First-principles data

orthorhombic AlFeZr [Imma, No. 74] was studied in r2SCAN meta-GGA, where its ε_2 at 0.5 eV excluding the intraband (Drude) term equals 51, its ε_2 at 0.75 eV excluding the intraband (Drude) term equals 47, its ε_2 at 1 eV excluding the intraband (Drude) term equals 38, its ε_2 at 1.25 eV excluding the intraband (Drude) term equals 30, its ε_2 at 1.5 eV excluding the intraband (Drude) term equals 25 and its ε_2 at 2 eV excluding the intraband (Drude) term equals 20.
Within r2SCAN meta-GGA, hexagonal TaKSi3O9 [P-6c2, No. 188] is found to have a calculated lowest direct bandgap of 4.90 eV and a calculated fundamental gap including spin–orbit effects of 4.77 eV.
The Mössbauer hyperfine parameters of 193Ir in orthorhombic IrRhBa2N2 [Pmmm, No. 47] was studied in r2SCAN meta-GGA, where its δ(Ir) relative to metallic Ir equals 1.95 mm/s.
orthorhombic AgRbCs2Cl4 [Cmcm, No. 63] was studied in r2SCAN+rVV10, where its energy above the convex hull equals 75 meV per atom, its atomization energy per atom equals 3.19 eV per atom and its density equals 3.51 g cm⁻³.
Within r2SCAN+rVV10, C6H2N2S2 [P-1] is found to have a S 3p electron count per atom (filled states) of 3.7 and a mean energy of the filled sulfur 3p states measured from the valence band edge of -4.29 eV.
hexagonal ZnAg3Sr [P63/mmc, No. 194] was studied in r2SCAN meta-GGA, where its Sr 4d contribution to N(E_F) in states per eV per Sr atom equals 0.56, its Ag 4d contribution to N(E_F) in states per eV per Ag atom equals 0.032 and its Zn 3d contribution to N(E_F) in states per eV per Zn atom equals 0.008.
Within r2SCAN meta-GGA, hexagonal Ga2SrBaGe2 [P63/mmc, No. 194] is found to have a colour parameter L* of 70, a redness (a*) of -1, a CIELAB b* (+ yellow, − blue) of -2 and a chroma in the CIE L*a*b* colour space of 2.
monoclinic ScY5As6 [C2/m, No. 12] was studied in r2SCAN meta-GGA, where its Bader partial charge averaged over Y sites equals 1.82 e, its Bader partial charge averaged over Sc sites equals 1.71 e and its Bader partial charge averaged over As sites equals -1.80 e.
tetragonal Ir3CoCa2Ge4 [P-4m2, No. 115] was studied in r2SCAN meta-GGA, where its bulk modulus equals 131 GPa.
Within r2SCAN meta-GGA, cubic Zn4MnHf [F-43m, No. 216] is found to have a density of states at the Fermi energy including spin-orbit interaction of 0.41 per eV per atom and an E_coh (SOC) of 2.67 eV per atom.
hexagonal Ga3Rh2NiSc3 [P-62m, No. 189] was studied in r2SCAN meta-GGA, where its bulk modulus equals 129 GPa.
C24H24Cl2CuN8O10 [P-1] was studied in r2SCAN+rVV10, where its energy above the convex hull equals 493 meV per atom, its atomization energy per atom equals 4.65 eV per atom and its density equals 1.76 g cm⁻³.
Within r2SCAN meta-GGA, RhCu11 [C2/m] is found to have a second-order elastic constant C11 of 281 GPa, a second-order elastic constant C12 of 107 GPa, a second-order elastic constant C13 of 124 GPa, a second-order elastic constant C22 of 259 GPa, a second-order elastic constant C23 of 147 GPa and a second-order elastic constant C33 of 247 GPa.
Within r2SCAN meta-GGA, cubic Rh7La4Sb6 [Im-3m, No. 229] is found to have a La 5d electron count per atom (filled states) of 2.2, a lanthanum 5d band centre (filled states only, Fermi level at zero) of -3.04 eV, a La 4f electron count per atom (filled states) of 0.2, a lanthanum 4f band centre (filled states only, Fermi level at zero) of -2.37 eV, a Rh 4d electron count per atom (filled states) of 8.4 and a rhodium 4d band centre (filled states only, Fermi level at zero) of -2.57 eV.
Within r2SCAN meta-GGA, Ca4Ag2Ge [R-3m] is found to have a G of 20.8 GPa, an elastic modulus of 51.9 GPa, a negative ratio of transverse to axial strain of 0.25, a density of 3.86 g cm⁻³, a bulk modulus of 34.4 GPa and an A^U of 0.13.
Within r2SCAN meta-GGA, cubic Ir4Sr3Ge4 [I-43m, No. 217] is found to have a bulk modulus of 122 GPa.
Within r2SCAN+rVV10, monoclinic In2KRb3Br6 [C2/m, No. 12] is found to have an electron DOS effective mass of 0.61 m₀, a N_c at room temperature of 1.2e+19 cm⁻³, a CB1–CB2 separation of 0.35 eV, a hole eff. mass of 7.2 m₀, a density of states effective mass of holes of 14 m₀ and a hole effective density of states (Nv) at room temperature of 1.3e+21 cm⁻³.
Within r2SCAN+rVV10, orthorhombic Sr2BrCl3 [Amm2, No. 38] is found to have a Br 4p electron count per atom (filled states) of 5.8, a mean energy of the filled bromine 4p states measured from the valence band edge of -0.68 eV, a Cl 3p electron count per atom (filled states) of 5.8 and a mean energy of the filled chlorine 3p states measured from the valence band edge of -1.40 eV.
rhombohedral TiLaAs2 [R-3m, No. 166] was studied in r2SCAN meta-GGA, where its principal EFG component V_zz at the La site equals -0.07 ×10²¹ V/m², its La-site field-gradient asymmetry parameter equals 0.00, its modulus of the lanthanum nuclear quadrupole coupling e²Qq/h equals 0.365 MHz, its maximum lanthanum nuclear quadrupole resonance (NQR) frequency equals 0.078 MHz, its principal EFG component V_zz at the Ti site equals -1.21 ×10²¹ V/m² and its Ti-site field-gradient asymmetry parameter equals 0.00.
tetragonal Ir3Ni4 [I4/mmm, No. 139] was studied in r2SCAN meta-GGA, where its heat of formation equals 0.06 eV per atom.
CIPS (InCuP2S6) was studied in r2SCAN+rVV10, where its second-order elastic constant C46 equals 1.4 GPa.
hexagonal CuSc6Se2 [P-62m, No. 189] was studied in r2SCAN meta-GGA, where its average Bader volume of Sc equals 14.8 Å^3, its average Bader volume of Cu equals 31.3 Å^3 and its average Bader volume of Se equals 29.4 Å^3.
La2AuZn3 [Fmmm] was studied in r2SCAN meta-GGA, where its reflectivity for light of wavelength 450 nm equals 52 %, its reflectivity for light of wavelength 550 nm equals 64 %, its reflectivity for light of wavelength 633 nm equals 66 % and its reflectivity for light of wavelength 650 nm equals 67 %.
Within r2SCAN meta-GGA, the Mössbauer hyperfine parameters of 193Ir in orthorhombic IrMgSb [Pnma, No. 62] is found to have a δ(Ir) relative to metallic Ir of 0.08 mm/s.